Simulation summary

crystal	space group	functional	remark	ΔE_f [eV/atom]
Ca4La2As3O2	I4/mmm, #139	HSE06	doubtful: it includes the strain energy of another functional's geometry	-2.03
CoAuCuSn3	P-3m1, #164	PET-OMat-S (machine-learned potential)	-	-0.09